Calculated properties

Crystal & Space group & Case & Method & Remark & Result \\
\hline
Ga$_{0.933}$B$_{0.067}$N & #186 & configurationally random alloy & hybrid DFT (HSE06) & - & computed band gap with spin-orbit coupling 3.39 eV; computed gap bowing 4.36 eV \\
NaRhBr$_4$ & #12 & - & hybrid DFT (HSE06) & - & computed layer band gap 2.03 eV \\
Sc6PS5 & C2/m & (10-1) surface, ending in Sc6PS5 over Sc6PS5 & DFT (r2SCAN) & - & outer atoms move out from slab middle (S) 0.11 Å; outer atoms move out from slab middle (P) 0.17 Å \\
Pd$_3$Tl$_2$S$_2$(0001) surface & #166 & a half-occupied layer of Tl termination above S & DFT (r2SCAN) & - & work function 4.57 eV \\
Sr$_2$YSbO$_6$(001) surface & #14 & 2 O termination above YSb and, on the other side, O termination above 2 Sr & DFT (r2SCAN) & - & mean surface energy 1.23 J/m²; filled surface states above valence top 0.60 eV; empty surface states below conduction bottom 1.43 eV; mean tensile surface stress averaged over directions 1.2 N/m \\
ordered Mg$_{0.5}$Hg$_{0.5}$O & #166 & Hg$_{\mathrm{i}}$ & DD-RSH-CAM & - & transition level above valence band (+2/+1) 2.85 eV; transition level below conduction band (+2/+1) 1.45 eV; transition level above valence band (+1/0) 3.43 eV; transition level below conduction band (+1/0) 0.87 eV; transition level above valence band (0/-1) 3.49 eV; transition level below conduction band (0/-1) 0.81 eV \\
magnesia & - & V$_{\mathrm{O}}$–F$_{\mathrm{O}}$ center & PBE0 & - & binding energy (positive if they attract) (F_O(+1) + v_O(+2) → F_O–v_O(+3)) -0.84 eV; binding energy (positive if they attract) (F_O(+1) + v_O(+1) → F_O–v_O(+2)) -0.44 eV; binding energy (positive if they attract) (F_O(+1) + v_O(0) → F_O–v_O(+1)) 0.04 eV \\
Pd$_5$Ge(010) surface & #12 & Pd$_5$Ge termination above Pd$_5$Ge & DFT (r2SCAN) & - & outer atoms move out from slab middle (Ge) -0.14 Å \\
Y$_3$ScIr$_7$Ge$_6$ & #229 & configurationally random alloy & DFT (r2SCAN) & - & volume 16.9 Å³/atom \\
aluminum orthovanadate & #12 & v$_{\mathrm{Al}}$, optimal growth conditions for forming the defect & r2SCAN with HSE06 band edges & further charges may be stable & formation energy with Fermi level in mid gap 4.93 eV \\
barium calcium carbonate & #11 & La$_{\mathrm{Ca}}$, optimal growth conditions for forming the defect & r2SCAN with HSE06 band edges & further charges may be stable & formation energy with Fermi level in mid gap 1.02 eV \\
La$_3$AgSiSe$_7$ & #173 & Se$_{\mathrm{Si}}$ & r2SCAN with HSE06 band edges & - & transition level above valence band (+2/+1) 0.21 eV; transition level below conduction band (+2/+1) 2.15 eV; transition level above valence band (+1/0) 0.55 eV; transition level below conduction band (+1/0) 1.81 eV; transition level above valence band (0/-1) 1.50 eV; transition level below conduction band (0/-1) 0.86 eV \\